DFT results

Crystal  Symmetry  System  experimental value  Functional  Remark  Result
rutile SnO₂  P4₂/mnm  sheared by +2.25% between the [110] and [001] axes  -  GGA-PBEsol  -  strain energy Es 1.598 meV per atom; shear stress τ 2.047 GPa
NbS2  C2/m  -  NbS2 (phase not stated): formation enthalpy -356 kJ/mol (298.15 K)  r2SCAN+D3(BJ)  doubtful: the cell's symmetry or starting geometry may have kept it from a lower structure  formation energy from the elements -1.24 eV per atom